Simulation summary

Q: What does PET-OMat-S (machine-learned potential) give for the point defect Cd_{B} in tetragonal Mg3BN3 (magnesium boron nitride) (P4/mmm) (1 of 4 replaced)?
A: The energy of substitution is 4.60 eV.

Q: What does rMS-RPBEl give for the point defect Al_{As}^0 (next to 4 Ga) in monoclinic ordered Ga1.5Al0.5NAs (Pm) (32 atoms per supercell, pure elements as reference) (remark: doubtful: it includes the strain energy of another functional's geometry)?
A: The formation enthalpy is -0.47 eV.

Q: What does PBEsol give for Ir3Fe2Ni2 (Cmcm)?
A: The incompressibility is 266 GPa.

Task: estimate the HSE06 result for tetragonal TiCuGeSi (P4/nmm).
Answer: D(E) averaged from about 0.4 eV below to about 0.4 eV above EF 0.374 states/eV per atom

Q: What does PET-OMat-S (machine-learned potential) give for the (100) face of orthorhombic Rb2GeClBr3 (Immm) (12.9 Å thick film)?
A: The surface energy per unit area is 0.11 J m⁻².

Task: estimate the r²SCAN result for the (10-10) face of trigonal AlSnO3 (P-31m) (8.6 Å thick film).
Answer: electron affinity (EA) 4.73 eV

Task: estimate the PET-MAD-S 1.6 (machine-learned potential) result for MgZn3Sn2SO7 (P1) (far pair) (remark: doubtful: the cells may differ in a second way, such as a distortion that only some of them made, so their differences needn't come from the stated change).
Answer: energy of the pair relative to the two isolated defects -0.427 eV

Task: estimate the MACE-MPA-0 (machine-learned potential) result for the point defect N_{B} (6-fold site) in hexagonal Ru2B3 (P6_3/mmc) (1 of 24 replaced).
Answer: energy of substitution 1.79 eV

Task: estimate the optPBE-vdW result for a neutral N vacancy in Y2SnN (R-3m) (28-atom cell).
Answer: D(E) averaged from about 0.4 eV below to about 0.4 eV above EF 0.435 states/eV per atom

Task: estimate the r²SCAN result for orthorhombic CoNi2RuCu3 (Imm2).
Answer: volume per atom 11.5 Å3/atom

Q: What does r²SCAN give for monoclinic ZrNb3Fe4P4 (Pm)?
A: The volume per atom is 12.9 Å3/atom.

Task: estimate the HSE06 result for the (11-20) face of hexagonal CaLaNi4Ge2 (P-6m2) (4.1 Å thick film).
Answer: E_vac − EF 3.46 eV

Task: estimate the HSE06 result for the point defect O_{i}^0 in double perovskite Ca2MnWO6 (40 atoms/cell) (remark: not the ground state).
Answer: calculated max. energy gap near EF 1.394 eV, calculated occupied-unoccupied gap 1.394 eV, net spin magnetization integrated over the cell 18 μ_B and largest atomic spin magnetic moment 4.411 μ_B

Q: What does HSE06 give for the (110) face of cubic HfTiMoNi (F-43m) (6.6 Å thick film)?
A: The calculated VBM–CBM gap is 0.00 eV.

Task: estimate the r²SCAN result for Ag2Zn8Ga (C2/m).
Answer: minimum distance between any two atoms 2.588 Å

Q: What does r²SCAN give for a neutral O interstitial in Cd2InSbO6 (R3) (30-atom cell)?
A: The largest displacement of a host atom is 0.510 Å.

Task: estimate the PBEsol result for the (100) face of monoclinic Mg7In2Ga2 (C2/m) (3.4 Å thick film).
Answer: D(E) averaged from about 0.2 eV below to about 0.2 eV above EF 0.653 states/eV per atom

Task: estimate the r²SCAN result for the (010) face of orthorhombic Cs2PdS2 (Immm) (14.7 Å thick film).
Answer: calculated VBM–CBM gap 0.89 eV

Task: estimate the PBEsol result for tetragonal Ti3Fe2Pd (P4/mmm).
Answer: volume per atom 13.4 Å3/atom

Task: estimate the PBEsol result for tetragonal Fe3Ga (I4/mmm).
Answer: D(E) averaged from about 0.4 eV below to about 0.4 eV above EF 0.992 states/eV per atom, spin polarization near the Fermi level -24.53 %, modulus of rigidity (Hill average) 73.43 GPa, Young's modulus E in the Hill approximation 196.7 GPa, C11 366.5 GPa and C12 58.61 GPa

Task: estimate the HSE06 result for the point defect V_{Br}^0 (site 1 of 2) in rhombohedral ordered K0.5Na0.5SrBr3 (R3) (30 atoms/cell).
Answer: mean radial shift ⟨Δr⟩ of the defect's first neighbours (negative if inward) -0.040 Å and largest displacement of a host atom 0.201 Å

Task: estimate the PBEsol result for the point defect As_{Te} (next to 5 Pb and 1 Sn) in monoclinic Pb3Sn2HgTe6 (Pm) (1 of 12 replaced).
Answer: energy of substitution 0.88 eV

Task: estimate the HSE06 result for RhCuAg7 (Imm2).
Answer: D(E) averaged from about 0.4 eV below to about 0.4 eV above EF 0.294 states/eV per atom and energy relative to the composition-weighted average of RhCu8 and RhAg8 in their I4/mmm forms 28.70 meV/atom

Q: What does PBEsol give for the (10-10) face of hexagonal Co3Pd (P6_3/mmc) (8.9 Å thick film)?
A: The surface energy per unit area is 2.23 J m⁻².